Simulation summary

Crystal, Functional, Remark, "ΔE_sub (Ta from Ta(s), Mo to Mo(s)) [eV]", Energy change on moving the impurity to this site from an equivalent site 5.0 Å below the surface [eV]
"Ta_Mo in MoSi2(112) (tetragonal, Si-terminated, site depth 1.1 Å)", RPBE on rescaled rev-vdW-DF2 geometries, the same calculation in rev-vdW-DF2 missed its lab check on pure metals, 0.32, -0.23